Calculated properties

CH2CH2I adsorbed on (110)-oriented molybdenum after prior adsorption of 2.3 C₅H₅ groups per nm² (in-plane cell area 1.75 nm²) was studied in r²SCAN+rVV10//rev-vdW-DF2 (remark: the same calculation in rev-vdW-DF2 missed its lab check on clean surfaces; an adsorbed state may be short-lived), where its formation energy E_f with respect to gaseous CH4, HI and H2 equals 0.78 eV.

Within HSE06 on r²SCAN+rVV10 geometries, scandium-doped ZrO2 in the polar Pca2_1 phase, Sc on 12.5% of cation sites with compensating V_O on 3.12% of O sites ((001) thin film under +2% biaxial strain, one quasirandom Zr28Sc4O62 supercell) (remark: not checked against measurements; the polar phase is strongly distorted) is found to have a computed energy band gap (counting any defect levels) of 5.14 eV.

The reaction H(surface) + 1/2 Cl2(g) → Cl(surface) + 1/2 H2(g) on Ge(110), with one H on each top Ge atom, after replacing 6.6 H per nm² by Cl (1.36 nm² cell) was studied in RPBE//r²SCAN+rVV10 (remark: r2SCAN+rVV10 missed its lab check on metals), where its integral reaction energy at this coverage, averaged from zero coverage equals -1.20 eV.

The Al–C complex (Al_C–C_i) in cubic diamond (carbon) (charge -2, spin 1/2, about Cs symmetry, nucleus: C with 4 C at 1.39 to 1.55 Å, 1.39 Å from the atom with the most spin) was studied in HSE06, where its ¹³C hyperfine A-tensor eigenvalue closest to zero equals -21.4 MHz, its middle principal component of the carbon-13 HFC tensor (ordered by magnitude) equals -21.8 MHz, its largest-magnitude principal component of the carbon-13 HFC tensor equals -26.6 MHz and its part of the ¹³C hyperfine constant a_iso due to core-electron spin polarization equals 2.96 MHz.

the reaction Ir(hfac)(CO)2(g) + 5/2 O2(g) → Ir(s) + 5/2 CF2O(g) + 2 CO2(g) + 5/2 CO(g) + HF(g) (hfac: hexafluoroacetylacetonate) was studied in optB88-vdW//rev-vdW-DF2 (remark: this method missed its lab check, putting depositions too far uphill), where its reaction energy (electronic) equals -8.51 eV, its reaction free energy at 200 °C with each gas at 1 bar equals -12.08 eV, its reaction free energy at 300 °C with each gas at 1 bar equals -12.78 eV and its reaction free energy at 400 °C with each gas at 1 bar equals -13.46 eV.

The removal of one surface atom as AlF3(g) on F-bearing a-Al2O3 in a rearranged geometry after 1:2 exchange of O for F at 5.4 O sites/nm² (surface area of 1.11 nm² per cell) was studied in RPBE//r²SCAN+rVV10 (remark: not checked against measurements; a rebuilt layer, which a real surface needn't reach; an upper bound; one patch of a glass that a learned potential made), where its E_rem, lowest value among the sites found, any ligands sourced from the surface equals 2.33 eV.

P on Si's site next to a vacancy of Si in α-quartz SiO2 [P3221] (in its lowest form at each charge) was studied in DD-r²SCAN (remark: the supercell may bias an open shell's anisotropy; depends on the cell's size; not checked against measurements), where its slope of the defect formation energy versus biaxial strain in the (001) plane (tensile positive) for charge state 0 equals -41 meV/%, its dE_f/dε for uniaxial stress ∥ [100] (ε > 0 in tension, q = 0, min. over orientations) equals -81 meV/% and its rate of change of the formation energy with uniaxial-stress tensile strain along [100], q = 0, highest value over orientations equals 59 meV/%.

An O atom (bonded to 4 Zn; 3.64 Å from the defect) at an O vacancy holding one H (charge -1; as H on metal; the missing O was bonded to 1 In, 1 Ga and 2 Zn; nearest metals Ga at 1.7 Å, Zn at 1.9 Å, Zn at 1.9 Å, In at 2.6 Å and Ga at 3.2 Å) in amorphous In-Ga-Zn-O (In:Ga:Zn = 4:2:3) was studied in LAK on r²SCAN geometries (remark: such values missed their lab check; a learned potential made the glass; metals trap two of the electrons, and in HSE06 such forms are almost never as stable as charge +1), where its oxygen-17 quadrupolar coupling C_Q equals -1.22 MHz.

Within r²SCAN+rVV10, a single Mg adatom on the Pt(100) surface (remark: this method missed its lab check on barriers) is found to have an adatom migration barrier for hopping in the most favorable direction of 0.800 eV and an exchange diffusion barrier with a surface atom of 1.018 eV.

Within optB86b-vdW, a bilayer of MoSiGeN4 (N-Ge-N-Mo-N-Si-N from the bottom) on MoSiGeN4 (N-Si-N-Mo-N-Ge-N from the bottom) sliding from AbBcBbA BcCaCcB to AbBcBbA CaAbAaC stacking (stacking sequence read from the bottom up, capital letters denote anions) (remark: not checked against measurements) is found to have an in-plane lattice parameter a constrained to the monolayer value of 2.953 Å, a change in the electrostatic potential rise from the vacuum below to the vacuum above of -167.1 mV, a switchable P_2D (half the absolute change in vertical dipole per area) of 0.740 pC/m, a max. interlayer shear stress of 498 MPa, a second-order 2D elastic constant C11 of a single sheet of 489.2 N/m and a second-order 2D elastic constant C12 of a single sheet of 146.4 N/m.

One impact of a neutral 50 eV Ar atom on restructured variant of non-crystalline Si3N4 carrying both NH and F (incident at 55° from the normal, on a line that passes 0.90 Å from H 0.7 Å above the top and 0.89 Å from N at the top, slab at 0 K, depths below the host's highest atom, negative above it) was studied in r²SCAN molecular dynamics (remark: one trajectory, not a mean; a learned potential made the glass), where its potential energy change ΔV at 22.6 fs along the trajectory equals 14.90 eV, its potential energy change ΔV at 28.7 fs along the trajectory equals 13.38 eV, its potential energy change ΔV at 63.4 fs along the trajectory equals 25.44 eV, its potential energy change ΔV at 100.7 fs along the trajectory equals 25.18 eV, its potential energy change ΔV at 131.2 fs along the trajectory equals 24.27 eV and its potential energy change ΔV at 173.2 fs along the trajectory equals 21.67 eV.

the aqueous conversion of [MoO3(C6H5O)(OH)]²⁻ (distorted trigonal bipyramidal, singlet, ligand bound by 1 phenolic O) to [MoO3(C6H5O)(OH)]²⁻ (trigonal bipyramidal, singlet, ligand bound by 1 phenolic O) (ligand, in any protonation state: phenolate) was studied in r²SCAN-D4/SMD//B3LYP-D4 with no outer waters (remark: not checked against measurements), where its ΔG°(25 °C) equals 16.4 kJ mol⁻¹.

Within a mean-field microkinetic model on RPBE//rev-vdW-DF2 (worse than guessing on published processes), two-step thermal ALD of Rh on Rh(100) (first CpRh(CH2=CHCH=CH2), then O3) (doses: 10 Pa for 2 s then 100 Pa for 10 s, with 5 s purges) (remark: this model missed its lab check; the precursor already loosens a ligand as it lands; the model has no sink for the precursor's carbon, so any that stays limits growth; saturation is unsure, as dense layers rebuild the surface) is found to have an ALD window start temperature (temperature scan 50 to 400 °C) of 175 °C.

The Mg–Mg complex (Mg_Hf–Mg_Hf) in orthorhombic hafnia [No. 29] (charge -1, spin 1/2, about C1 symmetry, nucleus: Hf with 7 O at 2.06 to 2.28 Å, 4.14 Å from the atom with the most spin) was studied in PBEsol on HSE06 geometries (remark: this charge is never the stable one; the electron may be partly the host's own; the isotropic part lacks core polarization), where its Hf-177 isotropic HFCC equals 0.91 MHz and its ¹⁷⁷Hf anisotropic hyperfine parameter b (A∥ = a + 2b) equals 0.96 MHz.

the reaction Ti(N(CH3)2)2Cl2* → Ti(CH3NCH2)(N(CH3)2)Cl2* + H* on Si-terminated C54-TiSi2(111) precovered with 7.3 CH3 per nm² (in-plane cell area 1.36 nm²) was studied in harmonic transition-state theory on r²SCAN+rVV10//rev-vdW-DF2 (remark: the same calculation in rev-vdW-DF2 missed its lab check on clean surfaces' barriers; the surface itself rearranges; the layer rearranges into a lower form than its reference; an adsorbed state may be short-lived; the layer has a lower arrangement that the search missed; counts from the reactant's rearranged layer; may include a further rebuilding of the surface; may be too fast, as any rise to the separated fragments isn't counted), where its log10 k_fwd (s⁻¹) at 200 °C equals -3.5, its log10 k_fwd (s⁻¹) at 300 °C equals -0.8 and its log10 k_fwd (s⁻¹) at 400 °C equals 1.2.

Within PBEsol on HSE06 geometries, the N–W complex (N_O–W_In) in monoclinic IGZO [No. 10] (Ga and Zn ordered in rows, charge +1, spin 1/2, on the In site with 6 O at a mean 2.19 Å and the O site with 1 Ga and 3 In at a mean 2.15 Å, about Cs symmetry, nucleus: Ga with 4 O at 1.88 to 2.08 Å and 1 N at 2.04 Å, 3.48 Å from the atom with the most spin) (remark: sensitive to the k-mesh; rough, as it's sensitive to the k-mesh; the isotropic part lacks core polarization) is found to have a ⁶⁹Ga isotropic hyperfine coupling of 1.37 MHz and an axial hyperfine coupling constant b of ⁶⁹Ga (with A∥ = a + 2b) of -0.37 MHz.

BAs (F-43m) with Ge on 3.12% of the As sites (1.1×10²¹ cm⁻³) (periodic array of neutral dopants, at the undoped r2SCAN lattice, no spin-orbit coupling) was studied in TASK on r²SCAN geometries (remark: the same calculation in HSE06 missed its lab check), where its computed doping-induced change in the separation of the host-like conduction and valence band edges equals -0.073 eV.

Within G0W0@ωB97X-D3(BJ)//ωB97X-D3(BJ), gaseous IO (name: iodine monoxide) (remark: not checked against measurements) is found to have a BE of occupied level 1 (levels counted from the highest, degeneracies grouped) of 9.7 eV, a BE of occupied level 2 (levels counted from the highest, degeneracies grouped) of 10.1 eV, a BE of occupied level 3 (levels counted from the highest, degeneracies grouped) of 10.8 eV, a BE of occupied level 4 (levels counted from the highest, degeneracies grouped) of 11.9 eV, a BE of occupied level 5 (levels counted from the highest, degeneracies grouped) of 13.1 eV and a BE of occupied level 6 (levels counted from the highest, degeneracies grouped) of 13.5 eV.

the decomposition of HI* to H* and I* on the (110) surface of Mo3Si, Si-terminated and precovered with 6.7 I per nm² (in-plane cell area 1.35 nm²) was studied in rev-vdW-DF2 (remark: this method missed its lab check on clean surfaces' barriers), where its reaction barrier measured from the adsorbed reactant equals 0.44 eV and its ETS − E(separately adsorbed products) equals 0.66 eV.

Within r²SCAN on HSE06 geometries, the Cu–S complex (Cu_Zn–S_O) in wurtzite zinc oxide (charge +1, spin 1, about Cs symmetry, nucleus: O with 4 Zn at 1.95 to 1.98 Å, 5.39 Å from the atom with the most spin) (remark: another electronic state than HSE06's) is found to have a nuclear quadrupole coupling constant of ¹⁷O of -0.56 MHz and a Voronoi spin population of the atom of 0.021 electrons.

Si–N bond cleavage in SiF3-NHSi(CH3)3 (a cluster model of SiCN) by HF in aqueous solution (3 additional explicit water molecules, 1 M etchant, associative mechanism) was studied in ωB97M-V/SMD//B3LYP-D4 (remark: this method missed its lab check; the change with temperature is unreliable; ωB97M-V's Si-N barriers are far below those from measured etch rates), where its ΔG‡(80 °C, largest rise from reactants or any earlier minimum) equals 67.2 kJ mol⁻¹ and its log10 of the Eyring rate constant per bond (s⁻¹) at 80 °C and 1 M etchant equals 2.9.

Within r2SCAN, a Ga atom (bonded to 4 O at 1.85 to 1.91 Å) in a-Ga-Zn-O (cation ratio Ga:Zn = 2:1) (no defects, quench #7) (remark: such values missed their lab check; a learned potential made the glass) is found to have a ⁷¹Ga quadrupolar coupling constant C_Q of -13.2 MHz and a quadrupole asymmetry parameter η of 0.81.

Within LAK on r²SCAN geometries, a Zn atom (bonded to 4 O; 2.40 Å from the defect) at interstitial H (charge -1; as a hydroxyl; nearest metals Zn at 2.4 Å, Ga at 2.5 Å, Ga at 2.6 Å, Zn at 2.6 Å and Ga at 2.9 Å) in a-Ga-Zn-O (cation ratio Ga:Zn = 1:1) (remark: such values missed their lab check; a learned potential made the glass; metals trap two of the electrons; the sign means little, as η is near 1) is found to have a ⁶⁷Zn quadrupolar coupling constant C_Q of 16.3 MHz.

A surface Al atom (bonded to 6 Al, and to Cl and W of the adsorbate; 0.3 Å above the adsorbate-free surface's top heavy atom) beside the adsorbed product of the step WCl5 → WCl4* + Cl* on clean Al(111) surface (adsorbed at a surface density of 0.91 × 10¹⁴ per cm²) was studied in r²SCAN+rVV10 (remark: the product may have lower forms), where its min. Al-Al bond distance equals 2.80 Å, its d_max(Al–Al) equals 2.88 Å, its interatomic distance of the Al-Cl bond (substrate to adsorbate) equals 2.32 Å and its interatomic distance of the Al-W bond (substrate to adsorbate) equals 2.94 Å.